formula, space group, method, enthalpy of mixing ΔH_mix from the P2/m end members BaZrAl4Ge4 and BaZrAl4Si4 [meV/atom]
BaZrAl4SiGe3, "Pm, #6", GGA-PBE, 3.934